## Zn in place of one Si atom 2.7 Å below the Si-terminated hexagonal MoSi2(10-11) surface
BEEF-vdW on rescaled rev-vdW-DF2 geometries results
remark: the same calculation in rev-vdW-DF2 missed its lab check on pure metals
substitution energy of Zn for Si relative to bulk Zn and bulk Si: 0.96 eV
energy of segregation from the corresponding site 4.5 Å deep to this site (negative if favorable): -0.03 eV

## N-doped W(110) (one substitutional N in the topmost layer), N displaced from the lattice site after relaxation
RPBE on rescaled rev-vdW-DF2 geometries results
remark: the same calculation in rev-vdW-DF2 missed its lab check on pure metals; metastable, as the impurity lies lower away from the site
substitution energy of N for W (N referenced to gas-phase NH3 minus 3/2 H2, W to solid W): 1.08 eV
energy of segregation from the corresponding site 4.4 Å deep to this site (negative if favorable): -2.23 eV

## Br in place of one Nb atom 3.3 Å below the Si-terminated NbSi2(10-12) surface, Br relaxes off the site
rev-vdW-DF2 results
remark: this method missed its lab check on pure metals; a host atom moved far off its site; metastable, as a structure with a displaced host atom lies over 1 eV lower
E_f(Br_Nb) vs. HBr(g) − 0.5 H2(g) and solid Nb: 5.09 eV

## Ni substituting for one Cu atom at a depth of 3.7 Å in Cu(110)
BEEF-vdW on rescaled rev-vdW-DF2 geometries results
remark: the same calculation in rev-vdW-DF2 missed its lab check on pure metals
E_sub (Ni replacing Cu, vs. solid Cu and FM solid Ni): -0.04 eV

## Sb substituting for one Rh atom at a depth of 0.2 Å in Al/Rh-terminated RhAl(110), Sb displaced from the lattice site after relaxation
RPBE on rescaled rev-vdW-DF2 geometries results
remark: the same calculation in rev-vdW-DF2 missed its lab check on pure metals
substitution energy of Sb for Rh (Sb referenced to gas-phase SbH3 minus 3/2 H2, Rh to solid Rh): 0.15 eV
energy of segregation from the corresponding site 4.3 Å deep to this site (negative if favorable): -3.74 eV

## O_Al defect 4.2 Å beneath the Al/Ru-terminated (110) surface of RuAl, O displaced from the lattice site after relaxation
RPBE on rescaled rev-vdW-DF2 geometries results
remark: the same calculation in rev-vdW-DF2 missed its lab check on pure metals
E_f(O_Al) referenced to H2O(g) − H2(g) and solid Al: 4.97 eV

## Rh atom occupying an Ta site in amorphous Ta4N5, mean across local environments, one per site
DFT-r2SCAN results
remark: not checked against measurements; a learned potential made the glass
substitution energy with bulk Rh and bulk Ta as reference states: 1.72 eV

## As_Ni defect 0.3 Å beneath the Ni/Si-terminated (111) surface of NiSi, lattice constants ordered b < a < c, arsenic displaced from the site upon relaxation
RPBE on rescaled rev-vdW-DF2 geometries results
remark: the same calculation in rev-vdW-DF2 missed its lab check on pure metals
energy to replace one nickel atom with arsenic, referred to gaseous AsH3 less 3/2 H2 and to ferromagnetic solid nickel: -0.02 eV